formula & symmetry & system & method & remark & result & experiment \\
\hline
ZnZr₃ & No. 25 & - & PBEsol & - & volume per atom 20.2 A^3/atom & - \\
RuPt & P4/mmm & on the lattice of CoPt & r2SCAN & without LO-TO splitting & top zone-centre optical mode 254 1/cm & - \\
tricalcium tungstate & No. 12 & - & PBEsol & - & formation energy -2.86 eV/atom & Ca3WO6 (P21/c): formation enthalpy = -2930.5 kJ/mol, or -3.0372 eV/atom (298 K) \\
Pb₄CdSnSe₆ & No. 164 & - & LAK & doubtful: it includes the strain energy of another functional's geometry & formation energy -0.59 eV/atom & - \\
Rb₂Li₂ThO₄ & No. 12 & +1.5% biaxial strain in the (010) plane & r2SCAN & - & volume per atom 16.6 A^3/atom & - \\
GdCuO₂ & No. 194 & at 1.5 GPa & r2SCAN & - & max. atomic spin moment m_s 6.912 μ_B & - \\
Mn₂CoSn₃ & No. 65 & - & r2SCAN & - & total magnetic moment per atom 1.35 μ_B/atom & - \\
Ti₂PtCuAl₄ & No. 38 & - & PBEsol & - & volume per atom 15.3 A^3/atom & - \\
Rh6Cu3SnSi2 & Immm & - & r2SCAN & - & formation energy -0.49 eV/atom & - \\
Cd4HgZnS6 & P3m1 & - & PBEsol & - & formation energy -0.58 eV/atom & - \\
Cs₄AuLiAs₂ & No. 12 & - & PBEsol & without LO-TO splitting & top zone-centre optical mode 444 1/cm & - \\
BaSrCuO₂Se & No. 139 & +1.5% biaxial strain in the (001) plane & r2SCAN & - & perpendicular strain ε_⊥ along the (001) normal -0.767 % & - \\